Relaxed structures from a DFT study of these cases:
- N on O's site with added H near the interface of amorphous Al2O3 on amorphous InGaZn4O7
- N on O's site near the interface of amorphous Al2O3 on amorphous InGaZn4O7

They can include metastable forms and reference structures, such as a clean host or a free molecule. Learned potentials proposed many of the starting structures, and made any amorphous part.

A periodic cell (Al52Ga11HIn11NO154Zn44, charge +2), relaxed in r2SCAN:
274
Lattice="11 0 0 0 11 0 0 0 25.5228" pbc="T T T"
O 2.226 0.349 0.028
Zn 3.639 4.439 0.048
Al 3.667 1.379 0.065
Zn 0.596 1.348 0.231
O 5.598 3.965 0.167
O 8.596 7.764 0.174
Al 10.732 4.603 0.362
Zn 2.286 6.998 0.385
Zn 10.553 7.923 0.413
Zn 5.127 8.658 0.382
Ga 6.686 0.521 0.52
In 7.585 5.824 0.648
O 7.044 9.751 0.597
O 3.247 8.861 0.799
Zn 8.653 2.335 1.419
O 3.022 5.62 1.447
O 6.047 7.211 1.428
O 3.995 1.904 1.722
O 10.444 1.571 1.843
O 6.911 1.387 2.131
O 7.786 4.009 2.067
O 0.896 7.626 2.067
In 7.767 8.462 2.135
O 10.876 4.497 2.151
In 5.736 3.213 2.275
Zn 4.494 6.539 2.376
Zn 1.377 5.723 2.577
O 8.751 6.629 2.586
Zn 2.373 8.912 2.637
Zn 10.712 10.917 2.826
Ga 3.063 0.964 3.042
O 9.542 9.377 2.997
O 1.679 10.695 3.055
Zn 0.342 2.804 3.17
O 4.902 4.892 3.322
Zn 10.484 7.67 3.48
O 3.804 7.905 3.627
In 8.943 4.839 3.654
O 6.956 9.565 3.689
Zn 6.343 0.604 3.831
O 2.167 2.439 3.806
O 4.425 10.977 3.792
O 5.464 2.502 4.4
Zn 5.24 8.982 4.449
O 1.94 5.464 4.454
In 3.44 3.865 4.617
O 10.192 3.381 4.711
Ga 8.658 9.996 4.651
O 10.283 0.167 4.825
Zn 5.73 5.79 4.838
O 0.947 8.378 4.794
O 9.944 6.329 5.085
Zn 2.62 7.286 5.071
Zn 1.057 10.339 5.188
O 7.548 5.033 5.283
O 7.656 0.42 5.384
Zn 4.329 0.613 5.638
O 6.343 7.405 5.61
In 0.359 4.848 5.761
Zn 9.405 1.602 5.893
O 8.907 8.645 5.901
Ga 8.114 6.858 5.969
O 2.472 0.327 6.148
O 4.625 4.677 6.084
In 6.426 3.274 6.171
O 4.943 9.762 6.228
In 10.794 7.967 6.537
O 1.79 3.616 6.69
O 3.244 7.682 6.848
Zn 1.471 1.693 6.938
Zn 6.6 10.745 6.889
O 5.413 1.452 7.057
O 8.179 2.513 7.13
Zn 5.355 8.119 7.253
Zn 2.926 9.625 7.279
O 0.841 9.525 7.363
O 0.496 6.188 7.488
O 10.681 1.527 7.575
O 8.601 6.795 7.815
Zn 4.599 5.109 7.963
O 6.153 3.998 8.244
Zn 2.281 6.838 8.245
O 6.708 9.514 8.378
Zn 4.151 1.188 8.506
Zn 9.633 2.878 8.541
Ga 1.889 3.856 8.537
Zn -0.001 10.824 8.482
O 5.501 6.729 8.586
Zn 6.917 2.273 8.71
O 2.543 2.171 8.941
Zn 7.2 5.573 8.875
Zn 10.101 5.722 8.936
O 3.814 10.296 8.918
O 3.035 5.15 9.142
In 8.273 8.43 9.231
O 0.308 4.01 9.437
O 8.688 4.421 9.431
O 9.514 10.088 9.606
O 5.617 1.316 9.876
O 2.146 7.765 9.884
Zn 5.617 10.169 9.969
O 8.481 1.964 10.055
O 1.12 10.989 10.114
O 10.18 7.1 10.358
Zn 5.421 7.269 10.423
O 7.396 7.018 10.521
In 2.769 9.603 10.63
Ga 8.506 0.275 10.718
In 2.005 1.712 10.954
Ga 8.304 3.564 11.136
Zn 3.339 5.142 11.144
Ga 0.864 7.259 11.059
O 7.192 10.124 11.159
Ga 5.304 2.362 11.32
O 4.664 8.845 11.263
Zn 10.843 10.11 11.26
Zn 0.262 4.366 11.383
O 6.485 3.789 11.45
O 3.634 3.183 11.587
O 3.098 0.23 11.931
O 9.463 4.806 11.939
Zn 8.788 6.808 11.857
O 1.565 5.76 11.983
O 4.796 6.114 11.981
O 0.857 8.767 12.098
O 9.608 0.202 12.209
O 0.563 2.613 12.195
Zn 6.298 5.237 12.734
O 5.501 1.254 12.846
O 8.289 2.398 12.88
Zn 7.524 9.626 12.949
Zn 4.671 7.859 13.005
Ga 10.048 1.813 13.12
O 8.851 8.245 13.332
Al 3.949 0.483 13.416
Zn 4.081 3.412 13.636
O 7.748 5.909 13.74
Zn 10.748 8.523 13.709
O 2.903 7.531 13.792
Zn 9.503 5.062 13.876
Al 1.829 6.103 13.897
Ga 6.876 1.916 13.994
O 0.033 6.537 14.146
O 6.279 8.43 14.137
Zn 1.491 2.534 14.175
O 2.524 4.45 14.161
O 0.177 1.063 14.318
O 3.236 1.757 14.326
O 4.131 9.995 14.417
O 10.147 3.439 14.584
N 5.821 3.493 14.621
O 7.089 10.928 14.556
Al 7.735 7.391 14.789
Al 2.782 8.845 14.947
O 1.125 9.471 14.864
Al 5.752 9.818 15.274
H 8.814 2.411 15.442
Al 0.316 10.889 15.551
O 8.054 1.879 15.785
O 4.333 5.606 15.928
O 1.72 6.119 15.868
O 9.23 7.63 15.933
O 5.115 3.175 15.964
Al 2.735 4.636 16.021
Al 0.035 6.77 16.004
O 9.647 10.306 15.97
Al 8.074 0.057 16.071
Al 6.027 4.917 16.057
O 6.778 6.577 16.125
O 1.461 3.259 16.194
Al 10.729 3.724 16.196
O 5.399 0.177 16.59
O 3.248 8.36 16.578
O 10.205 5.351 16.667
O 6.804 9.16 16.66
O 0.921 0.549 16.981
O 7.516 4.218 16.968
Al 4.946 1.802 17.104
Al 9.752 8.895 17.058
O 0.371 8.182 17.153
O 9.872 2.807 17.368
Al 3.637 6.51 17.387
Al 1.656 1.992 17.477
Al 8.687 5.369 17.62
Al 8.002 2.527 17.693
Al 6.548 7.529 17.716
O 7.779 0.286 17.818
O 3.061 4.724 17.803
O 3.358 1.594 17.854
Al 1.978 8.628 17.87
Al 6.187 10.357 18.057
O 6.195 2.435 18.23
O 5.17 6.51 18.337
O 7.881 6.655 18.522
O 2.559 7.185 18.636
O 9.447 9.488 18.699
O 2.313 10.082 18.793
O 1.156 2.94 18.878
O 5.919 8.844 18.954
Al 3.399 0.412 19.232
Al 10.264 3.094 19.196
O 9.258 4.617 19.169
Al 9.006 0.226 19.339
O 8.796 2.002 19.301
O 5.164 0.219 19.352
Al 2.541 4.184 19.392
Al 5.778 3.167 19.77
Al 5.274 5.998 20.045
O 3.969 3.154 20.057
O 6.531 4.753 20.064
O 1.227 5.282 20.062
O 0.795 8.449 20.071
Al 10.059 8.562 20.075
O 10.733 0.292 20.25
Al 8.243 5.674 20.191
Al 2.126 6.958 20.336
Al 1.262 10.175 20.398
O 9.367 7.063 20.474
Al 5.061 8.711 20.542
O 3.659 5.641 20.616
O 7.773 10.806 20.58
O 2.499 0.477 20.764
Al 6.154 0.425 20.966
O 10.671 3.04 20.983
O 3.337 8.39 20.971
O 5.922 7.244 21.136
O 5.914 2.149 21.184
Al 0.698 4.378 21.456
Al 10.815 1.433 21.71
O 9.607 9.242 21.663
O 5.32 10.023 21.662
Al 4.21 2.708 21.855
O 8.453 5.591 22.047
O 2.317 3.748 22.069
O 1.889 6.653 22.132
Al 9.089 7.337 22.209
O 1.011 10.105 22.329
Al 8.44 10.489 22.253
O 9.281 1.141 22.523
Al 3.375 5.384 22.515
Al 2.407 0.349 22.574
O 4.002 1.186 22.762
O 4.779 4.142 22.803
Al 3.018 8.116 22.751
O 6.865 0.372 22.967
O 1.131 1.635 22.968
O 10.877 4.826 22.976
O 7.683 8.013 22.98
O 4.274 6.89 23.13
Al 6.032 7.28 23.062
Al 9.035 4.603 23.35
O 10.499 7.525 23.284
O 7.621 3.416 23.387
Al 10.672 9.35 23.373
Al 5.098 10.596 23.404
Al 7.948 1.696 23.55
O 3.297 9.886 23.5
Al 0.885 6.382 23.67
Al 1.716 3.29 23.813
O 9.007 9.979 23.917
Al 6.106 4.264 23.98
O 2.352 5.127 24.089
O 5.804 8.909 24.1
O 6.594 5.934 24.176
O 1.994 7.892 24.228
Al 7.745 8.915 24.573
O 3.109 2.774 24.769
Al 2.17 9.602 25.032
O 5.091 0.443 25.093
O 0.466 3.184 25.138
O 9.127 4.753 25.132
O 0.349 9.573 25.079
O 8.045 1.504 25.276
O 0.395 6.165 25.428

A periodic cell (Al52Ga11HIn11NO154Zn44, charge +1, net moment 1 μB), relaxed in r2SCAN:
274
Lattice="11 0 0 0 11 0 0 0 25.5228" pbc="T T T"
O 2.182 0.316 0.015
Zn 3.574 4.392 0.044
Al 3.623 1.348 0.056
Zn 0.557 1.327 0.18
O 5.521 3.884 0.167
O 8.565 7.751 0.175
Zn 2.267 6.95 0.349
Al 10.684 4.578 0.351
Zn 10.523 7.902 0.422
Zn 5.097 8.636 0.38
Ga 6.648 0.499 0.517
O 7.006 9.728 0.582
In 7.563 5.817 0.656
O 3.215 8.833 0.784
Zn 8.622 2.305 1.417
O 2.997 5.6 1.44
O 6.018 7.198 1.439
O 3.966 1.86 1.717
O 10.431 1.56 1.824
O 6.88 1.361 2.127
O 7.768 3.989 2.056
O 10.856 4.468 2.146
O 0.88 7.6 2.096
In 7.753 8.453 2.12
In 5.715 3.193 2.261
Zn 4.463 6.522 2.381
Zn 1.361 5.698 2.574
O 8.71 6.607 2.582
Zn 2.374 8.885 2.605
Zn 10.701 10.893 2.758
O 9.549 9.358 2.961
O 1.678 10.673 3.038
Ga 3.068 0.949 3.062
Zn 0.341 2.767 3.164
O 4.862 4.867 3.305
Zn 10.479 7.664 3.506
In 8.958 4.809 3.629
O 3.804 7.914 3.627
O 6.967 9.601 3.648
O 2.162 2.409 3.829
Zn 6.308 0.64 3.871
O 4.397 10.981 3.876
O 5.511 2.525 4.373
O 1.958 5.453 4.447
Zn 5.295 8.95 4.425
Ga 8.659 10.019 4.604
O 10.207 3.358 4.709
In 3.443 3.829 4.656
O 10.298 0.17 4.779
Zn 5.762 5.713 4.794
O 0.932 8.394 4.853
O 9.965 6.314 5.045
Zn 2.602 7.294 5.056
Zn 1.073 10.349 5.063
O 7.582 4.998 5.271
O 7.69 0.45 5.359
O 6.354 7.354 5.521
In 0.388 4.811 5.744
Zn 4.277 0.426 5.769
O 8.905 8.651 5.829
Zn 9.438 1.576 5.903
Ga 8.133 6.851 5.888
O 4.652 4.662 6.091
O 2.401 0.168 6.225
In 6.455 3.23 6.173
O 5.171 9.722 6.227
In 10.763 7.946 6.571
O 1.829 3.548 6.662
O 3.227 7.732 6.831
Zn 6.7 10.797 6.927
O 5.396 1.445 7.035
Zn 1.508 1.629 7.013
O 8.21 2.474 7.146
Zn 5.256 8.049 7.143
O 0.585 6.148 7.421
Zn 2.707 9.566 7.483
O 10.701 1.463 7.61
O 8.724 6.851 7.717
O 0.725 9.37 7.668
Zn 4.683 5.102 7.978
O 6.249 4.025 8.216
Zn 2.326 6.79 8.237
Zn 9.704 2.879 8.533
Ga 1.972 3.826 8.515
O 5.599 6.769 8.511
Zn 4.227 1.192 8.556
O 6.923 9.806 8.56
Zn 0.019 10.842 8.666
Zn 6.992 2.317 8.764
Zn 7.302 5.622 8.826
O 2.574 2.124 8.919
Zn 10.255 5.711 8.916
O 3.838 10.299 8.905
O 3.115 5.117 9.119
In 8.426 8.484 9.084
O 0.394 4.001 9.415
O 8.793 4.483 9.353
O 9.499 10.134 9.808
O 5.682 1.385 9.933
O 2.432 7.704 9.885
Zn 5.675 10.244 9.997
O 8.557 2.055 10.07
O 10.433 7.158 10.203
O 1.169 10.988 10.26
O 7.536 7.132 10.399
Zn 5.537 7.318 10.364
In 2.856 9.618 10.69
Ga 8.637 0.427 10.86
In 2.138 1.719 10.993
Ga 1.071 7.276 11.02
Ga 8.42 3.699 11.107
Zn 3.45 5.163 11.18
O 4.833 8.912 11.23
O 6.597 3.938 11.326
Ga 5.414 2.507 11.363
Zn 0.4 4.413 11.374
Zn 10.837 10.027 11.439
O 3.729 3.233 11.574
O 7.122 10.609 11.597
Zn 8.982 6.925 11.691
O 3.447 0.316 11.826
O 9.597 4.965 11.848
O 4.927 6.194 11.901
O 1.684 5.79 12.024
O 1.198 8.808 12.03
H 6.619 0.292 12.123
O 0.727 2.689 12.173
O 9.8 0.421 12.259
O 9.403 8.607 12.629
O 8.445 2.615 12.841
Zn 6.384 5.295 12.784
O 5.749 1.441 12.976
Zn 4.741 7.879 12.969
Ga 10.192 2.03 13.18
Zn 7.854 9.52 13.176
Al 4.15 0.541 13.398
O 7.928 6.188 13.631
Zn 0.026 8.582 13.68
Zn 9.631 5.288 13.805
Zn 4.272 3.415 13.883
O 3.005 7.548 13.851
Al 1.971 6.102 13.996
Ga 7.109 2.434 14.112
O 6.344 8.333 14.109
O 3.312 1.755 14.246
Zn 1.615 2.664 14.165
O 2.669 4.46 14.208
O 0.181 6.672 14.202
N 6.094 4.034 14.321
O 4.229 9.996 14.33
O 0.263 1.244 14.406
O 10.457 3.707 14.395
O 7.219 10.637 14.626
O 1.239 9.621 14.821
Al 2.861 8.921 14.94
Al 7.544 7.298 14.993
Al 5.78 9.775 15.276
Al 0.375 10.994 15.556
O 7.832 1.895 15.759
O 9.041 7.831 15.817
O 9.719 10.423 15.947
Al 8.138 0.194 15.996
O 4.323 5.733 16.003
O 1.786 6.028 15.954
Al 0.157 6.729 16.039
O 4.619 3.295 16.14
Al 10.747 3.779 16.108
Al 2.929 4.493 16.114
Al 5.887 4.816 16.083
O 1.489 3.268 16.234
O 6.796 6.4 16.268
O 5.335 0.173 16.545
O 10.091 5.425 16.576
O 3.184 8.427 16.589
O 6.366 8.911 16.713
O 7.402 4.174 16.996
Al 9.72 8.967 16.97
O 0.922 0.541 17.052
Al 4.851 1.799 17.082
O 0.325 8.201 17.06
O 9.86 2.87 17.253
Al 3.53 6.513 17.424
Al 1.62 2.012 17.517
Al 7.966 2.547 17.524
Al 8.557 5.373 17.565
O 7.738 0.021 17.732
Al 6.427 7.474 17.824
Al 1.918 8.662 17.834
O 3.296 1.554 17.911
O 3.059 4.734 17.909
Al 6.08 10.259 17.99
O 6.166 2.343 18.191
O 5.034 6.554 18.45
O 7.798 6.617 18.584
O 2.422 7.204 18.627
O 9.474 9.432 18.67
O 2.224 10.051 18.834
O 1.101 2.944 18.917
O 8.779 1.912 19.101
Al 10.203 3.074 19.111
O 9.186 4.584 19.107
O 5.981 8.83 19.09
Al 8.941 0.148 19.25
Al 3.329 0.367 19.242
O 5.089 0.148 19.323
Al 2.51 4.188 19.475
Al 5.747 3.097 19.715
O 3.944 3.108 20.091
O 6.463 4.69 20.058
O 1.14 5.295 20.069
Al 5.199 5.927 20.096
O 0.733 8.419 20.135
Al 10.004 8.505 20.067
Al 8.194 5.626 20.169
O 10.674 0.259 20.26
Al 2.024 6.965 20.338
Al 1.185 10.153 20.417
O 9.358 6.988 20.483
O 3.571 5.58 20.638
Al 5.037 8.646 20.581
O 7.753 10.807 20.561
O 2.447 0.439 20.786
Al 6.103 0.348 20.867
O 10.541 3.029 20.947
O 3.306 8.34 20.982
O 5.905 2.073 21.146
O 5.857 7.16 21.198
Al 0.576 4.365 21.427
O 9.524 9.191 21.65
Al 10.747 1.429 21.677
O 5.293 9.991 21.667
Al 4.254 2.636 21.842
O 8.368 5.55 22.038
O 2.192 3.759 22.052
O 1.829 6.641 22.145
Al 9.032 7.299 22.202
Al 8.404 10.485 22.232
O 0.955 10.072 22.357
O 9.235 1.129 22.527
Al 3.287 5.338 22.513
Al 2.355 0.322 22.58
O 3.963 1.153 22.775
O 4.716 4.087 22.813
Al 2.971 8.074 22.755
O 6.837 0.324 23.002
O 1.068 1.613 22.95
O 10.79 4.816 22.968
O 7.634 7.94 23.013
Al 5.974 7.222 23.09
O 4.208 6.833 23.167
Al 8.96 4.577 23.345
O 10.436 7.498 23.293
O 7.556 3.378 23.402
Al 10.619 9.317 23.376
Al 5.071 10.571 23.394
O 3.256 9.852 23.497
Al 7.901 1.659 23.557
Al 0.816 6.356 23.663
Al 1.649 3.263 23.781
O 8.967 9.95 23.902
Al 6.042 4.215 23.997
O 2.283 5.093 24.098
O 5.755 8.87 24.098
O 6.53 5.881 24.216
O 1.935 7.87 24.232
Al 7.704 8.891 24.558
O 3.022 2.735 24.773
Al 2.125 9.572 25.019
O 5.051 0.414 25.095
O 0.396 3.16 25.11
O 9.077 4.734 25.129
O 0.3 9.55 25.094
O 8.021 1.473 25.283
O 0.348 6.145 25.437

A periodic cell (Al52Ga11HIn11NO154Zn44, charge +1, net moment 1 μB), relaxed in r2SCAN:
274
Lattice="11 0 0 0 11 0 0 0 25.5228" pbc="T T T"
Al 3.632 1.349 0.056
Zn 3.584 4.401 0.06
Zn 0.564 1.325 0.226
O 5.541 3.91 0.171
O 8.563 7.739 0.167
Al 10.688 4.577 0.363
Zn 2.241 6.976 0.399
Zn 5.093 8.628 0.398
Ga 6.651 0.492 0.524
Zn 10.515 7.898 0.455
O 7.009 9.722 0.591
In 7.561 5.801 0.67
O 3.211 8.838 0.798
Zn 8.627 2.296 1.426
O 2.998 5.599 1.447
O 6.019 7.187 1.431
O 3.97 1.87 1.71
O 10.429 1.55 1.843
O 6.886 1.363 2.125
O 7.772 3.975 2.07
O 0.882 7.598 2.086
In 7.756 8.44 2.13
O 10.858 4.47 2.152
In 5.713 3.19 2.282
Zn 4.47 6.514 2.391
Zn 1.361 5.693 2.592
O 8.709 6.592 2.56
Zn 2.369 8.895 2.648
Zn 10.738 10.889 2.814
O 9.552 9.357 2.957
O 1.688 10.68 3.038
Ga 3.064 0.949 3.059
Zn 0.346 2.771 3.173
O 4.888 4.873 3.328
Zn 10.497 7.678 3.53
In 8.958 4.814 3.643
O 3.808 7.903 3.625
O 6.964 9.572 3.663
Zn 6.335 0.606 3.845
O 2.174 2.43 3.809
O 4.424 10.971 3.811
O 5.484 2.499 4.395
Zn 5.264 8.964 4.448
O 1.964 5.458 4.45
Ga 8.666 10.008 4.608
O 10.215 3.361 4.714
In 3.444 3.842 4.667
O 10.303 0.158 4.801
Zn 5.751 5.762 4.836
O 0.949 8.371 4.833
O 9.972 6.302 5.042
Zn 2.625 7.289 5.08
Zn 1.042 10.318 5.245
O 7.577 5.018 5.274
O 7.686 0.434 5.351
O 6.373 7.391 5.575
Zn 4.345 0.57 5.675
In 0.392 4.824 5.753
O 8.944 8.636 5.809
Zn 9.455 1.585 5.896
Ga 8.147 6.86 5.923
O 4.663 4.667 6.096
O 2.49 0.274 6.165
In 6.474 3.25 6.172
O 5.05 9.769 6.217
In 10.783 7.948 6.592
O 1.862 3.593 6.661
O 3.296 7.718 6.83
Zn 6.666 10.789 6.901
O 5.443 1.463 7.044
Zn 1.554 1.67 6.992
O 8.229 2.478 7.126
Zn 5.403 8.151 7.243
O 0.603 6.168 7.435
O 0.829 9.521 7.403
Zn 2.919 9.616 7.354
O 10.747 1.506 7.574
O 8.754 6.876 7.742
Zn 4.7 5.121 7.975
O 6.267 4.035 8.207
Zn 2.375 6.815 8.225
O 6.795 9.584 8.402
Zn 9.723 2.872 8.522
Ga 1.991 3.852 8.516
O 5.604 6.758 8.543
Zn 4.255 1.192 8.551
Zn 0.085 10.847 8.58
Zn 7.01 2.332 8.757
O 2.617 2.157 8.915
Zn 7.312 5.621 8.85
Zn 10.249 5.725 8.922
O 3.892 10.306 8.919
O 3.134 5.137 9.132
In 8.389 8.499 9.176
O 8.811 4.463 9.336
O 0.416 4.013 9.417
O 9.576 10.145 9.673
O 5.707 1.379 9.915
O 2.362 7.748 9.855
O 8.58 2.026 10.048
Zn 5.721 10.221 10.027
O 1.214 0.002 10.196
O 10.407 7.166 10.224
O 7.529 7.061 10.424
Zn 5.533 7.309 10.387
In 2.872 9.625 10.673
Ga 8.587 0.36 10.798
In 2.163 1.724 10.972
Ga 1.052 7.285 11.023
Ga 8.435 3.665 11.082
Zn 3.456 5.148 11.167
O 6.611 3.904 11.301
O 4.78 8.865 11.26
Zn 10.871 10.082 11.348
O 7.231 10.283 11.269
Ga 5.453 2.444 11.371
Zn 0.412 4.397 11.369
O 3.761 3.22 11.606
Zn 8.978 6.926 11.721
O 9.604 4.94 11.828
O 3.424 0.316 11.861
O 4.918 6.164 11.919
O 1.683 5.793 12.014
O 1.152 8.832 12.019
O 9.78 0.394 12.196
O 0.736 2.662 12.174
Zn 6.411 5.272 12.725
O 8.442 2.605 12.833
O 9.294 8.538 12.765
O 5.689 1.514 13.039
Zn 4.717 7.851 12.98
Zn 7.696 9.579 12.994
Ga 10.175 1.982 13.132
Al 4.151 0.543 13.425
O 7.921 6.122 13.645
Zn 10.979 8.605 13.644
Zn 4.226 3.397 13.772
Zn 9.646 5.248 13.767
O 2.971 7.545 13.848
Al 1.937 6.098 13.978
Ga 7.077 2.426 14.068
O 6.325 8.307 14.137
Zn 1.594 2.619 14.151
O 2.627 4.444 14.203
O 0.15 6.663 14.169
O 3.297 1.734 14.318
N 6.073 4.049 14.289
O 0.207 1.216 14.41
O 10.442 3.668 14.391
O 4.223 9.99 14.362
O 7.189 10.658 14.571
O 1.213 9.595 14.832
Al 2.845 8.914 14.938
Al 7.567 7.277 14.965
Al 5.801 9.758 15.261
Al 0.34 10.961 15.551
O 7.798 1.931 15.748
Al 8.122 0.207 15.921
Al 5.724 4.893 15.931
O 4.215 5.791 15.932
O 1.725 6.032 15.944
O 9.076 7.709 15.884
O 9.673 10.375 15.928
Al 0.092 6.745 15.999
Al 10.721 3.704 16.097
Al 2.855 4.503 16.091
O 1.462 3.232 16.238
O 4.62 3.348 16.167
O 6.743 6.367 16.223
O 5.349 0.17 16.562
O 10.123 5.364 16.575
O 3.167 8.417 16.596
O 6.516 8.96 16.716
Al 4.826 1.812 17.042
Al 9.697 8.946 16.978
O 0.862 0.522 17.058
O 0.303 8.195 17.081
O 7.394 4.174 17.227
O 9.8 2.846 17.28
Al 3.483 6.538 17.393
Al 1.611 1.974 17.512
Al 7.965 2.328 17.586
Al 8.715 5.389 17.635
O 7.769 0.205 17.715
Al 6.436 7.476 17.787
Al 1.896 8.664 17.842
O 3.29 1.531 17.898
O 3.035 4.75 17.884
H 6.861 4.346 18.034
Al 6.115 10.3 18.002
O 6.134 2.337 18.199
O 5.032 6.543 18.391
O 7.803 6.591 18.553
O 2.413 7.208 18.634
O 9.421 9.451 18.667
O 2.23 10.055 18.838
O 1.093 2.933 18.9
Al 10.216 3.073 19.147
O 5.963 8.829 19.054
O 8.786 1.936 19.209
O 9.257 4.621 19.171
Al 8.977 0.168 19.303
Al 3.346 0.364 19.253
O 5.108 0.154 19.355
Al 2.492 4.184 19.443
Al 5.68 3.042 19.74
O 6.446 4.657 19.94
Al 5.185 5.922 20.046
O 3.898 3.084 20.086
O 1.143 5.277 20.08
O 0.723 8.423 20.127
Al 9.996 8.539 20.068
Al 8.201 5.648 20.192
O 10.681 0.25 20.265
Al 2.026 6.957 20.341
Al 1.203 10.146 20.427
O 9.315 7.035 20.471
O 3.575 5.57 20.621
Al 5.039 8.639 20.567
O 7.747 10.798 20.565
O 2.455 0.434 20.798
Al 6.104 0.348 20.931
O 10.581 3.011 20.967
O 3.306 8.334 20.977
O 5.865 2.074 21.18
O 5.871 7.135 21.155
Al 0.606 4.348 21.451
Al 10.759 1.414 21.703
O 9.536 9.206 21.658
O 5.295 9.96 21.68
Al 4.18 2.647 21.868
O 8.382 5.553 22.031
O 2.231 3.73 22.067
O 1.838 6.632 22.143
Al 9.038 7.315 22.203
Al 8.4 10.475 22.246
O 0.954 10.074 22.36
O 9.234 1.119 22.529
Al 3.302 5.34 22.517
Al 2.353 0.314 22.601
O 3.955 1.143 22.79
O 4.726 4.096 22.803
Al 2.977 8.071 22.759
O 6.829 0.328 22.978
O 1.075 1.61 22.966
O 10.801 4.808 22.974
O 7.629 7.961 22.989
O 4.223 6.835 23.144
Al 5.983 7.22 23.08
O 10.446 7.495 23.281
O 7.563 3.38 23.389
Al 8.967 4.58 23.352
Al 10.622 9.315 23.393
Al 5.062 10.549 23.41
O 3.258 9.838 23.499
Al 7.9 1.661 23.555
Al 0.831 6.356 23.676
Al 1.661 3.261 23.809
O 8.962 9.946 23.912
Al 6.049 4.22 23.995
O 2.29 5.091 24.093
O 5.758 8.86 24.109
O 6.554 5.882 24.191
O 1.947 7.858 24.237
Al 7.7 8.882 24.57
O 3.054 2.745 24.769
Al 2.127 9.566 25.032
O 5.056 0.405 25.095
O 0.414 3.158 25.133
O 9.081 4.724 25.133
O 0.304 9.536 25.098
O 8.014 1.472 25.278
O 0.345 6.143 25.437
O 2.186 0.322 25.51
